RuNbGe [P-62m, No. 189] by r²SCAN -> density of states at the Fermi energy 0.75 per eV per atom
Al2AgSc2 [C2/m, No. 12] by r²SCAN -> density of states at the Fermi energy 0.61 per eV per atom
Y6CoBi2 [P-62m] by r2SCAN+rVV10 -> density of states at the Fermi energy 0.55 per eV per atom
RuY3 [Cmcm, No. 63] by r²SCAN -> density of states at the Fermi energy 0.94 per eV per atom
Sc5CaSe6 [C2/m, No. 12] by r²SCAN -> density of states at the Fermi energy 0.50 per eV per atom
Ni2PrSb2 [I4/mmm, No. 139] by r²SCAN -> density of states at the Fermi energy 0.36 per eV per atom
Ru5Zr2Si2Sb [P4/mbm, No. 127] by r²SCAN -> density of states at the Fermi energy 0.32 per eV per atom
Ag8Ca3 [C2/m, No. 12] by r²SCAN -> density of states at the Fermi energy 0.35 per eV per atom
GaRu2 [I4/mmm, No. 139] by r²SCAN -> density of states at the Fermi energy 0.65 per eV per atom
Ag4Mg7La3 [C2/m, No. 12] by r²SCAN -> density of states at the Fermi energy 0.71 per eV per atom
CuTaS2 [P63/mmc] by r²SCAN -> density of states at the Fermi energy 0.034 per eV per atom
Au2La3Ge4 [C2/m, No. 12] by r²SCAN -> density of states at the Fermi energy 0.49 per eV per atom
TiNiBaS3 [Cmcm, No. 63] by r²SCAN -> density of states at the Fermi energy 0.23 per eV per atom
InVCo2 [P4/mmm, No. 123] by r²SCAN -> density of states at the Fermi energy 0.50 per eV per atom
GaPd6Ba2Ge [C2/m, No. 12] by r²SCAN -> density of states at the Fermi energy 0.36 per eV per atom
Sn2Pd5La2 [P4/mmm, No. 123] by r²SCAN -> density of states at the Fermi energy 0.47 per eV per atom
Hf2MnIr [Fm-3m] by r²SCAN -> density of states at the Fermi energy 0.14 per eV per atom
Zn6Ag5Y3 [Immm, No. 71] by r²SCAN -> density of states at the Fermi energy 0.45 per eV per atom
ScRh2Sb [P4/mmm] by r²SCAN -> density of states at the Fermi energy 0.76 per eV per atom
CuPd3Sr2 [R-3m, No. 166] by r²SCAN -> density of states at the Fermi energy 0.38 per eV per atom
TiN [R3m] by r²SCAN -> density of states at the Fermi energy 0.17 per eV per atom
Ga3In4AuBa2 [P-4m2, No. 115] by r²SCAN -> density of states at the Fermi energy 0.36 per eV per atom
Au4Ca3Ge4 [Immm, No. 71] by r²SCAN -> density of states at the Fermi energy 0.42 per eV per atom
EuMoP2O8 [P-1, No. 2] by r2SCAN+U -> density of states at the Fermi energy 0.57 per eV per atom
GaPt3Sc4 [R-3m, No. 166] by r²SCAN -> density of states at the Fermi energy 0.52 per eV per atom
Au5Rb2Cs5 [C2/m, No. 12] by r²SCAN -> density of states at the Fermi energy 0.63 per eV per atom
RuCoMn2 [Imm2, No. 44] by r²SCAN -> density of states at the Fermi energy 0.44 per eV per atom
AgZn4Al [F-43m] by r²SCAN -> density of states at the Fermi energy 0.23 per eV per atom
Mn2LaSiC [Cmcm, No. 63] by r²SCAN -> density of states at the Fermi energy 0.40 per eV per atom
SnInMgCa [Pmmm, No. 47] by r²SCAN -> density of states at the Fermi energy 0.33 per eV per atom
Al7Ag [Fmmm, No. 69] by r²SCAN -> density of states at the Fermi energy 0.36 per eV per atom
Pt3Se4 [Fd-3m, No. 227] by r²SCAN -> density of states at the Fermi energy 0.27 per eV per atom